Ca2PdH4 in I4/mmm by GGA-PBEsol -> enthalpy of formation -0.6 eV per atom